First-principles data

| compound | symmetry | system | method | remark | result |
|---|---|---|---|---|---|
| ordered Mg₀.₇₅Zn₀.₂₅O | Cmmm, No. 65 | +2% equibiaxial strain in (001), other strain components zero | B3LYP | - | calculated bandgap 5.35 eV |
| CSi₃ | P6̄m2, No. 187 | - | GFN1-xTB (tight binding) | - | V/N 16.4 A^3/atom |
| MgCd2Zn5Te8 | P3m1 | - | r2SCAN meta-GGA | - | V/N 30.8 A^3/atom |
| ScBiS₂ | C2/c, No. 15 | - | rMS-RPBEl | - | near-Fermi-level density of states (DOS, window half-width ≈ 0.2 eV) 0.122 states/eV per atom |
| Ca₃Ta₂O₈ | R3̄m, No. 166 | - | HSE06 hybrid DFT | - | calculated smallest direct gap 5.715 eV |
| Sc₂SiTe | R3̄m, No. 166 | - | PET-OMat-S (machine-learned potential) | without LO-TO splitting | ω_max(Γ) 305 cm-1 |
| Ti₂ZnN MAX phase | - | - | DFT (PBEsol) | - | E_f -1.14 eV/atom |
| ScV2N3 | Immm | - | rSCAN | - | near-Fermi-level density of states (DOS, window half-width ≈ 0.2 eV) 0.605 states/eV per atom |
| Fe₂Zn₃ | P3̄m1, No. 164 | - | PBEsol+DMFT | - | highest long-lived on-site d-electron moment in the paramagnetic (PM) phase 1.583 Bohr magnetons; largest instantaneous d-shell moment m_inst 2.173 Bohr magnetons; quasiparticle mass renormalization 3.678 |
| Al₅P₂As₂Bi | R3m, No. 160 | -1% biaxial strain parallel to (0001) | HSEsol | - | V/N 22.7 A^3/atom |
| LaYSbC₂ | I4mm, No. 107 | keeping the LaYSbO₂ lattice | DFT-LDA | - | near-Fermi-level density of states (DOS, window half-width ≈ 0.2 eV) 0.930 states/eV per atom |
| YZrIn | I4mm, No. 107 | - | HISS | - | calculated bandgap 0.00 eV |
| InLaPt4 | F-43m | - | HSE06 hybrid DFT | - | calculated bandgap 0.00 eV |
| RaCd2Sb2 | P-3m1 | - | DFT (PBEsol) | - | bulk elastic modulus 41 GPa |
| BaRu₂O₆ | P3̄1m, No. 162 | - | r2SCAN+SOC | - | near-Fermi-level density of states (DOS, window half-width ≈ 0.4 eV) 0.567 states/eV per atom |
| Ge₇S₃Se₄ | R3m, No. 160 | - | DFT (PBEsol) | doubtful: the gap is so narrow that the bands may be inverted | m_h* (harmonic average over directions) 0.182 m_0 |